At the HSE06 on r2SCAN geometries level, an O atom (bonded to 2 In and 1 Ga; 2.97 Å from the defect) at an O vacancy holding one H (charge +1; as H on metal; the missing O was bonded to 2 In and 1 Ga; nearest metals In at 2.1 Å, In at 2.2 Å, Ga at 2.9 Å, Zn at 3.8 Å and Zn at 4.1 Å) in reduced-density amorphous InGaZnO₄ (ρ = 5.53 g cm⁻³) (remark: such values missed their lab check; a learned potential made the glass) shows a quadrupole coupling C_Q of ¹⁷O of 5.23 MHz.
According to r2SCAN, interstitial H in amorphous Ga-Zn oxide (Ga:Zn = 1:5) (charge -1, as a hydroxyl whose O is bonded to Zn at 2.03 Å, Zn at 2.07 Å, Zn at 2.24 Å, with the next O 2.9 Å from H) (remark: a learned potential made the glass; this method's wavenumbers just missed their lab check) has a harmonic O-H stretch wavenumber of 3107 cm-1, a O-H bond length of 0.993 Å and a Bader charge of H of 0.49 e.
At the RPBE on rescaled PBEsol geometries level, a freestanding 1.76 nm (100) film of Pt in Fm3̄m (9-layer slab) (remark: not checked against measurements) shows an excess energy over the bulk crystal (0 K) of 0.179 eV/atom and an excess energy per nominal surface area (0 K) of 1.62 J/m².
At the rev-vdW-DF2 level, splitting of SiHOC(CH₃)(CHC(CH₃)(O))* on Rh(211) into co-product adsorbates acetylacetonate (acac*) and SiH* (acac: acetylacetonate) (remark: not checked against measurements; a bond is so stretched that an adsorbate may be little more than its pieces) shows a reaction energy (each species adsorbed separately) of -0.43 eV.
According to rev-vdW-DF2, gaseous Al2(C7H10NO)2(Me)4 (C7H10NO has SMILES [O-]N=C1CC2CCC1C2) (from the crystal with space group C2/c, 2 formula units per primitive cell) has a dipole moment of 0.00 D, a mean Al-O bond length of 1.821 Å, a mean Al-N bond length of 1.988 Å and a mean Al-C bond length of 1.972 Å.
According to rev-vdW-DF2, SiH₄(ads) on Ru(0001) with an initial acetylacetonate coverage of 1.9 per nm² (1.59 nm² cell, acac: acetylacetonate) (remark: this method missed its lab check on clean surfaces; an adsorbed state may be short-lived; it may split as it lands) has an adsorption energy (negative if bound) of -0.80 eV.
At the scalar-relativistic CCSD(T) level, an isolated pair of neutral Ni and Os atoms (lowest electronic state found, spin-unrestricted) (remark: unlike r2SCAN's) shows a net number of unpaired spins (1.5 Å apart) of 2.
At the scalar-relativistic r2SCAN level, a pair of neutral Sc and Xe atoms in vacuum (unrestricted formalism, lowest electronic state obtained) (remark: spin-contaminated, so the true ground state's may differ) shows a net number of unpaired spins (0.3 Å apart) of 1, a net number of unpaired spins (0.35 Å apart) of 1, a net number of unpaired spins (2.2 Å apart) of 1, a net number of unpaired spins (2.4 Å apart) of 1, a net number of unpaired spins (2.6 Å apart) of 1 and a net number of unpaired spins (2.8 Å apart) of 1.
At the transition-state theory on rev-vdW-DF2//r2SCAN+rVV10 level, MoOF4 adsorbed on a full inhibitor layer of acetylacetone (enol) (bound by Hacac + OH* → C5H7O2* + H2O; 3.6 per nm²), less one molecule per cell, on amorphous Al2O3 with 7.2 OH per nm² (1.11 nm² cell) (remark: not checked against measurements; one patch of a glass that a learned potential made; the slab has a lower form; with estimated vibrations) shows a Arrhenius activation energy of molecular desorption (400 °C) of 0.90 eV, a log10 of the rate constant of molecular desorption in s⁻¹ (250 °C) of 9.3, a log10 of the rate constant of molecular desorption in s⁻¹ (400 °C) of 11.3 and a log10 of the rate constant of molecular desorption in s⁻¹ (550 °C) of 12.5.
At the r2SCAN level, the 13 O atoms (those within 4 Å of the defect) at interstitial H (charge -1; as H on metal; nearest metals Zn at 1.6 Å, Zn at 1.9 Å, In at 2.9 Å, Zn at 3.0 Å and Zn at 3.0 Å) in amorphous In-Zn oxide (In:Zn = 1:3) (remark: not checked against measurements; a learned potential made the glass; usually not the lowest form at this charge; without the cell's charged background, about 0.2 eV higher per unit of positive charge) shows a mean initial-state O 1s binding-energy shift (relative to the same atoms without the defect) of -0.04 eV.
According to r2SCAN+rVV10, a C atom (bonded to H and 2 O, and to Ru of the surface) of intact adsorbed HCOOH on clean (110)-oriented RuAl surface (surface coverage 1.00 nm⁻²) (remark: at best metastable, as a reacted form is lower) has a bond length C-H of 1.09 Å, a shortest bond length C-O of 1.35 Å, a longest bond length C-O of 1.43 Å, a bond length C-Ru (to the surface) of 2.05 Å and a height above the adsorbate-free surface's top heavy atom of 2.0 Å.
According to ωB97M-V//r2SCAN+rVV10, an inhibitor layer of 1,3-dimethylimidazol-2-ylidene (bound by IMe + H* → C5H9N2*) on amorphous SiO₂ with a methylated surface, used as a model of SiOCH, having 2.8 Si-CH₃ and 1.4 OH per square nanometer (slab cell with a surface area of 1.45 nm²) (remark: r2SCAN+rVV10 missed its lab check on layers' densities and losses; one more molecule would fit; one patch of a glass that a learned potential made; the slab may have a lower form; this layer may not form) has a reaction energy per added molecule (from 0 to 0.7 per nm²) of -1.65 eV and a reaction energy per added molecule (from 0.7 to 1.4 per nm²) of -0.87 eV.
At the scalar-relativistic r2SCAN level, a pair of neutral Ar and Pd atoms in vacuum (lowest-lying state found, classical elastic scattering, repulsive part of the interaction, vs. relative kinetic energy) (remark: not checked against measurements) shows a momentum-transfer cross section (at 100 eV) of 3.86 Å², a momentum-transfer cross section (at 300 eV) of 2.40 Å², a momentum-transfer cross section (at 1000 eV) of 1.30 Å² and a momentum-transfer cross section (at 3000 eV) of 0.638 Å².
At the rev-vdW-DF2//r2SCAN+rVV10 level, the reaction Mo(PhEt)2 → C16H19Mo* + H* (by C-H scission; Mo(PhEt)2 = bis(ethylbenzene)molybdenum) at a full inhibitor layer of butanethiol (bound by BuSH → C4H9* + S* + ½ H2; 2.7 per nm²), less one molecule per cell, on bare W(110) (1.48 nm² cell) (remark: not checked against measurements) shows an activation barrier (from the adsorbed state) of 0.42 eV.
According to transition-state theory on optB88-vdW//r2SCAN+rVV10, the reaction Ru(tmm)(CO)3 → Ru(tmm)(CO)2* + CO (Ru(tmm)(CO)3 = tricarbonyl(trimethylenemethane)ruthenium) at a full inhibitor layer of bis(dimethylamino)dimethylsilane (bound by SiMe2(NMe2)2 + H* → SiC4H12N* + C2H7N; 2.0 per nm²) on a-TiO₂ slab with 4.1 surface OH per nm² (1.46 nm² slab cell, gas phase at 10 Pa) (remark: not checked against measurements; one patch of a glass that a learned potential made; with estimated vibrations) has a Arrhenius activation energy of the reaction from the adsorbed state (250 °C) of 1.83 eV, a log10 of the rate constant of the reaction from the adsorbed state in s⁻¹ (250 °C) of -4.9, a log10 of the reverse rate constant in s⁻¹ (250 °C) of 10.5, a Arrhenius activation energy of desorption of the gaseous product (250 °C) of 0.29 eV, a log10 of the rate constant of desorption of the gaseous product in s⁻¹ (250 °C) of 11.5 and a log10 of the reaction probability per collision (250 °C) of -16.0.
At the r2SCAN level, MoSi₂ in I4/mmm (C11b phase, under uniaxial tensile stress along [110]) (remark: past the first instability in r2SCAN) shows a transverse strain (along [001], at 27.5% tensile strain) of -1.6 %.
According to r2SCAN+rVV10, wurtzite GaN co-doped with Mg (4.17% of cation sites) and Ta (2.08% of cation sites) (σ = 0, single SQS configuration, Ga₄₅Mg₂TaN₄₈) has a mean Born effective charge of N (perpendicular to c) of -2.63 e and a mean Born effective charge of N (along c) of -2.78 e.
According to transition-state theory with Eckart tunneling on PBE0-D3(BJ)//ωB97X-D3(BJ), the gas-phase abstraction Ru(C2H5)Cp(CO)2 + OH → Ru(C2H4)Cp(CO)2 + H2O (remark: not checked against measurements; overstated, as the saddle lies below the reactants) has a log10 of the rate constant in cm³ molecule⁻¹ s⁻¹ (100 °C, high-pressure limit) of -11.1, a log10 of the rate constant in cm³ molecule⁻¹ s⁻¹ (200 °C, high-pressure limit) of -11.5, a log10 of the rate constant in cm³ molecule⁻¹ s⁻¹ (300 °C, high-pressure limit) of -11.7 and a log10 of the rate constant in cm³ molecule⁻¹ s⁻¹ (400 °C, high-pressure limit) of -11.9.
According to ωB97M-V//PBE0-D3(BJ), the gas-phase reaction SiH2(SMe2) → SiH2 + Me2S (remark: not checked against measurements) has a bond dissociation enthalpy at 298 K of 110.1 kJ/mol, a Gibbs energy of reaction at 298 K and 1 bar of 68 kJ/mol, a Gibbs energy of reaction at 500 K and 1 bar of 39 kJ/mol and a Gibbs energy of reaction at 700 K and 1 bar of 12 kJ/mol.
According to r2SCAN+rVV10, the ligand transfer F* + SiCl2(CH3)2 → Cl* + SiFCl(CH3)2, which hands Cl to a top Hf atom (originally bonded to 6 F) on a-HfF₄ (A = 1.39 nm² per surface cell) (remark: one site of one small amorphous model) has a Cl-Hf distance at the transition state (a bond that the reaction forms) of 2.49 Å, a Si-F distance at the transition state (a bond that the reaction forms) of 1.93 Å, a Si-Cl distance at the transition state (a bond that the reaction breaks) of 2.52 Å, a F-Hf distance at the transition state (a bond that the reaction breaks) of 2.05 Å and a lower bound on the transition state's imaginary frequency of 108 cm-1.
At the transition-state theory on r2SCAN+rVV10 level, the reaction Si-O + H2 → Si-H + H-O of one molecule with one Si-O bond in amorphous SiOCN network in which 11% of the atoms are hydrogen (simulation cell Si₄₀O₄₀N₁₈C₁₀H₁₄) (attack on Si bonded to 3 O and 1 N, cleaving one typical 1.62 Å bond to O that bridges 2 Si at 120°) (remark: not checked against measurements; the glass is a bond-switching model; may be several orders of magnitude too high; the attacked bond doesn't fully break; no tunnelling or back reaction) shows a log10 of the rate constant in s⁻¹ (once the molecule is beside the bond, 25 °C) of -38.3 and a log10 of the rate per bond in s⁻¹ (in equilibrium with the gas at 1 bar, 25 °C) of -41.8.
At the r2SCAN + Boltzmann transport with a constant relaxation time level, Sn₂Nb in Fddd (r²SCAN geometry, a < b < c setting) (remark: this method missed its lab check on Hall coefficients for a constant mean free path; a component's sign depends on the scattering that is assumed) shows an ordinary weak-field Hall coefficient at 295 K (negative if electron-like) (field along a) of -6.83 ×10⁻¹⁰ m³/C, an ordinary weak-field Hall coefficient at 295 K (negative if electron-like) (field along b) of -5.64 ×10⁻¹⁰ m³/C, an ordinary weak-field Hall coefficient at 295 K (negative if electron-like) (field along c) of -6.76 ×10⁻¹⁰ m³/C and an ordinary weak-field Hall coefficient at 295 K (negative if electron-like) (averaged over directions) of -6.41 ×10⁻¹⁰ m³/C.
At the r2SCAN with HSE06 band edges level, the point defect Ga_Y in cubic Y₂O₃ (Wyckoff 8a site with 6 O neighbours, mean distance 2.28 Å, chemical potentials set to the elemental phases) (remark: not checked against measurements) shows a formation energy with Fermi level in mid gap of 5.71 eV and a most stable charge with Fermi level in mid gap of 0.00 e.
At the r2SCAN level, the point defect Nᵢ in 2H-AlN (lowest formation energy configuration for each q) (remark: not checked against measurements) shows a relaxation volume (charge 0) of 11.0 Å³, a slope of the formation energy with tensile biaxial strain in the (001) plane (charge 0) of -249 meV/%, a slope of the formation energy with tensile strain under uniaxial stress along [100] (charge 0, minimum over orientations) of -114 meV/% and a slope of the formation energy with tensile strain under uniaxial stress along [100] (charge 0, maximum over orientations) of -38 meV/%.
According to optB88-vdW//rev-vdW-DF2, SiF₃N(CH₃)₂_ad → SiF₂N(CH₃)₂_ad + F_ad on PtSi (011) (Si-terminated, axes b < a < c) (remark: not checked against measurements) has a reaction energy (each species adsorbed separately) of -1.11 eV.
At the scalar-relativistic MP2 level, an isolated pair of neutral Cr and Ir atoms (lowest electronic state found, relative to the separate atoms) (remark: not checked against measurements; lacks spin-orbit coupling, which matters here; far from CCSD(T), as second order isn't enough) shows an interaction energy (1.3 Å apart) of 22.40 eV, an interaction energy (1.4 Å apart) of 10.09 eV, an interaction energy (1.5 Å apart) of 3.343 eV and an interaction energy (1.6 Å apart) of -0.862 eV.
At the r2SCAN+rVV10 level, one He atom in amorphous carbon hydrogenated to 36 at.% H (model composition C₉₆H₅₄) (at the transition state in the bottleneck of one simulation cell, centered 1.68 Å from the nearest atom of the unperturbed glass, shortest contact He···H 1.77 Å) (remark: the glass is a bond-switching model) shows a Bader charge of He of -0.03 e, a largest displacement of an atom of the glass of 0.12 Å and a strain energy of the glass of 0.05 eV.
At the r2SCAN+rVV10 level, perovskite CaHfO3 ((001) film at -2% biaxial strain, space group P21/m) (remark: not checked against measurements) shows a mean bond length of Ca of 2.412 Å, a shortest bond of Ca of 2.280 Å, an effective coordination number of Ca of 6.4, a largest displacement of Ca from its ideal site of 0.31 Å, a mean bond length of Hf of 2.065 Å and a shortest bond of Hf of 2.047 Å.
According to PBEsol, AlVNi₂ in Fm3̄m (remark: not checked against measurements; the lattice has imaginary phonons at 295 K in one or more functionals) has a ballistic conductance per area (across the (001) plane) of 0.707 ×10¹⁵ S/m², a ballistic conductance per area (across the (110) plane) of 0.735 ×10¹⁵ S/m², a ballistic conductance per area (across the (111) plane) of 0.756 ×10¹⁵ S/m² and a ballistic conductance per area (mean over all planes) of 0.736 ×10¹⁵ S/m².
At the HSE06 level, Fe migration by the interstitial mechanism in C in Fd-3m (path: the lowest for long-range travel, charge 0) shows a migration barrier of 0.69 eV.
According to r2SCAN+rVV10, the reaction Mg* + 2 F* + PMe3(g) → Mg vacancy + MgF2(PMe3)(g) at a top Mg atom (originally bonded to 5 F) on MgF2(110) (1.58 nm² cell) (remark: not checked against measurements) has an overall reaction energy per atom removed of 5.09 eV.
At the rev-vdW-DF2 level, the reaction Mo((CH3)3CN)2(N(CH3)2)* → Mo((CH3)3CN)2* + N(CH3)2* on Si-terminated Mo3Si(110) (remark: this method puts whole depositions too far uphill) shows a reaction energy (each species adsorbed separately) of -0.57 eV.